crystal; system; functional; remark; result
O vacancy with added H and F near the interface of GeO2 on Ge(001); a-GeO2 side of interface 1, d = 0.4 Å; HSE06; "one site in one model; this method missed its lab check"; E_t − E_v (+2/0), Ge 0.02 eV
germanium monovacancy near the interface of SiO2 with the (001) face of germanium; 3.4 Å into Ge from interface 1, 4-fold Ge-coordinated site; r2SCAN; "one site in one model; not converged with the cell's size; the same calculation in HSE06 missed its lab check"; E_t − E_v (-1/-2), Ge 0.04 eV
interstitial H near the interface of pseudomorphic Ge on Si(001); 5.8 Å on the Ge side of interface 1, coordinated by 2 Ge at charge +1 and by 1 Ge at charge -1; TASK; "one site in one model; one charge is only metastable; a charge may be bound only by the small cell; the same calculation in HSE06 missed its lab check"; E_t − E_v (0/-1), Ge -0.26 eV
H_i in the interfacial region of HfO2 on Ge(001); 0.2 Å into the amorphous HfO2 from interface 1, the upper (001) face of Ge against HfO2, bonded to 1 O at charge +1, bonded to 1 O at charge -1; TASK; "one site in one model; a metastable level in HSE06; includes a wider rearrangement of the stack; the H stays a proton, with its electrons on the stack's own atoms; the same calculation in HSE06 missed its lab check"; E_t − E_v (0/-1), Ge 0.26 eV